DFT results

compound	symmetry	system	method	remark	result
tetragonal Sr₈AsP₅	I4̄, No. 82	neutral Sr monovacancy (site 2 of 2), calculated in a cell of 28 atoms	r²SCAN+SOC	-	density of states within about 0.4 eV of the Fermi energy 0.899 states/eV per atom
alpha-HgS	-	Mo atom occupying a Hg lattice site, 1-in-12 replacement	r²SCAN+rVV10	doubtful: the moment doesn't fit the electron count, so bands are partly filled on this k-mesh	net spin magnetization integrated over the cell 2.222 μB; maximum local spin moment 1.810 μB
Zr2PdAl3	P63/mmc	-	PET-OMat-S (machine-learned potential)	-	mean atomic volume 17.5 Å³/atom
tetragonal CaMgLa₂	P4mm, No. 99	neutral O interstitial, calculated in a cell of 32 atoms	HSE06	-	density of states within about 0.4 eV of the Fermi energy 0.902 states/eV per atom
Zr2Ru2IrRh3	Fmmm	-	MACE-MPA-0 (machine-learned potential)	-	transverse wave speed c_T in a polycrystalline solid 2.911 km/s; elastic Debye temperature θ_D 386.6 K
cubic Ta₂WMo	Fm3̄m, No. 225	neutral W monovacancy, supercell size: 32 atoms, reference: pure elements	optB86b-vdW	doubtful: it includes the strain energy of another functional's geometry	formation enthalpy 3.36 eV
monoclinic Hf₂WTiO₈	Pm, No. 6	Nb atom occupying a Hf lattice site (site 1 of 2), 1-in-4 replacement	HSE06	-	density of states within about 0.4 eV of the Fermi energy 0.012 states/eV per atom; maximum local spin moment 1.035 μB
C15 NbCr2	Fd-3m	-	r2SCAN	-	density of states within about 0.4 eV of the Fermi energy 1.040 states/eV per atom
β-Al₂TiO₅	Cmcm, No. 63	Se atom occupying an Al lattice site, 1-in-12 replacement	r²SCAN+rVV10	-	net spin magnetization integrated over the cell 1 μB; maximum local spin moment 0.344 μB
MgTi2Ga2	P4/mbm	(100) surface, 3.5 Å film	r2SCAN	-	E_vac − E_F 4.09 eV
Rb2CdFCl3	Immm	(010) surface, 12.9 Å film	HSE06	-	mean NN distance 2.690 Å; film thickness t from the outermost nuclear positions 10.77 Å; shortest nearest-neighbor distance 2.237 Å
NiAs-type MgSe	P63/mmc	neutral Se interstitial, 36-atom cell, Se-rich	LDA	doubtful: it includes the strain energy of another functional's geometry	formation enthalpy 1.73 eV
trigonal InSbCl₆	P312, No. 149	neutral Cl monovacancy, supercell size: 24 atoms, reference: pure elements	r²SCAN+D3(BJ)	-	formation enthalpy 2.81 eV
monoclinic Sr₂AgAuO₄	C2/m, No. 12	Na atom occupying a Sr lattice site, 1-in-6 replacement	r2SCAN	-	a-axis lattice constant 7.217 Å; unit cell dimension c 3.617 Å; average bond length at the dopant site (6 nearest neighbors) 2.553 Å; relative variation of the volume per atom -2.281 %
orthorhombic Ti₆InBi	Amm2, No. 38	neutral Bi monovacancy, calculated in a cell of 32 atoms	HSE06	doubtful: the average over energy may be far from the value at the Fermi level itself, and can even change the other way	density of states within about 0.4 eV of the Fermi energy 0.805 states/eV per atom
tetragonal Rh₂NiPtGe₂	P4̄m2, No. 115	-	PBEsol	-	density of states within about 0.4 eV of the Fermi energy 0.435 states/eV per atom; Hill shear modulus 60.45 GPa; aggregate Young's modulus Y (VRH) 164.6 GPa; formation energy referenced to the F4̄3m phases of RhPtGe and RhNiGe 12.02 meV/atom; ν_H 0.362; longitudinal wave speed c_L in a polycrystal 4.994 km/s
tetragonal BaLa₂ZnS₅	I4/mcm, No. 140	-	r²SCAN+D3(BJ)	-	calculated largest gap near E_F 1.826 eV; calculated energy gap between occupied and unoccupied states 1.826 eV
monoclinic Ta₃Mo₈	C2/m, No. 12	W atom occupying a Ta lattice site (site 2 of 2), 1-in-9 replacement	r2SCAN	-	density of states within about 0.4 eV of the Fermi energy 0.465 states/eV per atom
PbCN2	Pnma	sheet, 1 layer	HSE12s	-	CBM depth below vacuum 2.00 eV
hexagonal Pd₂InGa(101̄0) surface	P6₃/mmc, No. 194	film thickness 10.8 Å	optPBE-vdW	-	density of states within about 0.2 eV of the Fermi energy 0.369 states/eV per atom
tetragonal AgZn₂AlSe₄(100) surface	I4̄2m, No. 121	film thickness 8.6 Å	PBEsol	-	ionization energy 5.75 eV
Ba8La	I4/mmm	(100) surface, 6.3 Å film	vdW-DF3-opt2	doubtful: it includes the strain energy of another functional's geometry	surface formation energy 0.46 J m-2
CrCoB	Fmmm	neutral Cr vacancy, 36-atom cell, from the pure elements	PBEsol	-	formation enthalpy 2.08 eV
BaCaMn2O5	P4/mmm	Y substituting for Ca, 1 in 4	r2SCAN	not the ground state	density of states within about 0.4 eV of the Fermi energy 0.167 states/eV per atom; near-E_F spin polarization 99.12 %; net spin magnetization integrated over the cell 33 μB; maximum local spin moment 3.529 μB